At the r²SCAN on r²SCAN+rVV10 geometries level, a surface Ru atom (bonded to 9 Ru, and to C of the adsorbate; level with the adsorbate-free surface's top heavy atom; one of 2 alike) beside intact adsorbed C2H2 on clean Ru(0001) (coverage 0.99 per nm²) shows a ground-state Bader charge of Ru of 0.09 e and a final-state partial charge on Ru from Bader analysis, including the charge of the core hole of -0.20 e.